the monoclinic MoO2 (010)/Li2S (110) interface, lattice match 2 was studied in r²SCAN+rVV10 with HSE06 band edges (remark: this method failed a lab check: a barrier's change between two metals on one substrate), where its barrier height Φ_Bn equals 2.42 eV and its barrier height Φ_Bp equals 1.90 eV.

Within r²SCAN+rVV10 with HSE06 band edges, Cu (001) deposited on Zr-terminated orthorhombic perovskite-structured SrZrO3 (010) is found to have a barrier height Φ_Bn of 1.81 eV.